Simulation summary

Si: the Si(001) surface with 1 N, 1 O and 1 Si added, structure 10b2c8; PBEsol; energy relative to the initial configuration: 0.22 eV